1. 4H-carborundum, vanadium-on-Si substitution adjacent to a C vacancy, 4H polytype, charge 0, spin 1/2, on the hexagonal site of C and the hexagonal site of Si, about Cs symmetry, nucleus: C with 3 Si at 1.86 to 1.89 Å and 1 V at 2.05 Å, 2.05 Å from the atom with the most spin: DD-PBE0 on HSE06 geometries A_iso(¹³C) -15.6 MHz, ¹³C anisotropic hyperfine parameter b (A∥ = a + 2b) -0.60 MHz, spin density integrated over the atom's Voronoi cell -0.016 electrons